r²SCAN+D3(BJ) predicts that GaAl5N5As (space group R3, No. 146) (remark: doubtful: it includes the strain energy of another functional's geometry) has an enthalpy of formation of -1.09 eV/atom.

DFT-HSE06 predicts that ordered AlP0.6As0.4 (space group Imm2, No. 44) has an enthalpy of formation of -0.69 eV/atom.

r²SCAN+D3(BJ) gives MgTl2Se4 (space group R-3m, No. 166) an enthalpy of formation of -0.59 eV/atom.

PET-OMAD-S+D3(BJ) (machine-learned potential) predicts that BeHg4Te5 (space group I-4, No. 82) has an enthalpy of formation of -0.09 eV/atom.